Simulation summary

At the r²SCAN level, Co3Pd2Ni2 (R3m) shows a DOS within ~0.2 eV of E_F of 0.920 states/eV per atom, a spin polarization P close to the Fermi level of -67.18 % and a maximum spin magnetic moment on a single atom of 2.077 μ_B. According to PBE, tetragonal Ba4CdO5 (I4/mmm) (remark: doubtful) has an orientationally averaged effective hole mass (harmonic average) of 1.264 mₑ. According to BLYP, B2 TiPt (remark: without LO-TO splitting) has a highest phonon wavenumber at q = 0 (without LO–TO splitting) of 99 cm-1. At the PBE level, tetragonal WGe2 (I4/mmm) shows a DOS within ~0.2 eV of E_F of 0.311 states/eV per atom and an average Fermi velocity of 4.661 10⁵ m/s.